{"compound": "HfSiO4", "space_group": "I41/amd", "system": "Mn on Hf's site, charge +2, spin 5/2, about Cs symmetry, nucleus: Hf with 8 O at 2.07 to 2.34 Å, 3.37 Å from the atom with the most spin", "method": "DD-PBE0 on HSE06 geometries", "net spin within the atom's Voronoi cell [electrons]": 0.001}
{"compound": "monoclinic hafnia", "space_group": "P21/c", "system": "W at the Hf position neighboring Sn at the Hf position, charge -2, spin 1, about C1 symmetry, nucleus: Hf with 7 O at 2.06 to 2.26 Å, 3.39 Å from the atom with the most spin", "method": "DD-PBE0 on HSE06 geometries", "net spin within the atom's Voronoi cell [electrons]": 0.004}